| Crystal | Symmetry | Case | Functional | Remark | Isotropic hyperfine parameter a for ²⁷Al [MHz] | Axial hyperfine coupling constant b of ²⁷Al with A∥ = a + 2b [MHz] |
|---|---|---|---|---|---|---|
| aluminum nitride | - | N(Al) defect, charge +3, spin 1/2, about Cs symmetry, nucleus: Al with 4 N at 1.86 to 1.89 Å, 1.88 Å from the atom with the most spin, mean of 2 alike | DD-PBE0 on HSE06 geometries | the isotropic part lacks core polarization | -29.6 | 1.33 |
| α-aluminum oxide | - | In(Al) defect, charge -1, spin 1/2, about C3 symmetry, nucleus: Al with 6 O at 1.85 to 1.99 Å, 4.84 Å from the atom with the most spin, mean of 3 alike | DD-PBE0 on HSE06 geometries | this charge is never the stable one; the isotropic part lacks core polarization | 10.3 | 0.35 |
| silicon | - | Al(Si)-Co(i) pair, charge 0, spin 1, about C3v symmetry, nucleus: Al with 4 Si at 2.38 to 2.47 Å and 1 Co at 2.42 Å, part of the defect, 2.42 Å from the atom with the most spin | HSE06 | the isotropic part lacks core polarization | 2.38 | -1.16 |
| rutile titanium dioxide | - | Al(Ti)-V(O) pair, charge +2, spin 1/2, about C1 symmetry, nucleus: Al with 5 O at 1.77 to 1.92 Å, part of the defect, 1.92 Å from the atom with the most spin | HSE06 | the isotropic part lacks core polarization | -21.2 | 1.19 |
| hexagonal lanthana | - | Al(La) defect, charge +1, spin 1/2, about Cs symmetry, nucleus: Al with 4 O at 1.80 to 1.81 Å, part of the defect, 3.39 Å from the atom with the most spin | HSE06 | the isotropic part lacks core polarization | -1.66 | 0.49 |
| monoclinic zirconium dioxide | P2_1/c | Al(Zr) defect, charge 0, spin 1/2, about C1 symmetry, nucleus: Al with 6 O at 1.86 to 2.11 Å, part of the defect, 2.11 Å from the atom with the most spin | r2SCAN on HSE06 geometries | a lower, rearranged state exists; the isotropic part lacks core polarization | -15.7 | 0.70 |